Computed values

TiAsTe (Immm, orthorhombic) / DFT (r2SCAN) / phonon energy below which half of the resistivity at 77 K lies: 15 meV